Computed values

Calculations on the triclinic HfZrO4(001)/fcc Cu(100) interface with r2SCAN+rVV10 (remark: an idealized interface; this method failed its lab check) yield an inverse interfacial capacitance density in the optical limit of -0.2 m²/F and an interface contribution to EOT (frozen ions) of -0.1 Å.
With r2SCAN+rVV10, we obtain for the cubic C(111)/fcc Al(111) interface (remark: an idealized interface; this method failed its lab check) an inverse interfacial capacitance density in the optical limit of -2.5 m²/F and an interface contribution to EOT (frozen ions) of -0.9 Å.
With r2SCAN+rVV10, we obtain for Pca21 HfO2(100) on Fm-3m TaN(100) (remark: an idealized interface; this method failed its lab check) an inverse interfacial capacitance density in the optical limit of -0.5 m²/F and an interface contribution to EOT (frozen ions) of -0.2 Å.
With r2SCAN+rVV10, we obtain for the tetragonal LaOBr(001)/cubic Ir(100) interface (remark: an idealized interface; this method failed its lab check) an inverse interfacial capacitance density in the optical limit of -1.7 m²/F and an interface contribution to EOT (frozen ions) of -0.6 Å.
Calculations on P63/mmc BN(0001) on Fm-3m Ni(111) with r2SCAN+rVV10 (remark: an idealized interface; this method failed its lab check) yield an inverse interfacial capacitance density in the optical limit of -5.4 m²/F and an interface contribution to EOT (frozen ions) of -1.9 Å.
With r2SCAN+rVV10, we obtain for Cmc21 Si2N2O(010) on Im-3m Ta(100) (remark: an idealized interface; this method failed its lab check) an inverse interfacial capacitance density in the optical limit of -1.3 m²/F and an interface contribution to EOT (frozen ions) of -0.4 Å.
Calculations on the tetragonal LaOBr(001)/rutile RuO2(100) interface with r2SCAN+rVV10 (remark: an idealized interface; this method failed its lab check) yield an inverse interfacial capacitance density in the optical limit of 12.0 m²/F and an interface contribution to EOT (frozen ions) of 4.1 Å.
Calculations on the cubic MgAl2O4(100)/fcc Cu(100) interface with r2SCAN+rVV10 (remark: an idealized interface; this method failed its lab check) yield an inverse interfacial capacitance density in the optical limit of 0.4 m²/F and an interface contribution to EOT (frozen ions) of 0.1 Å.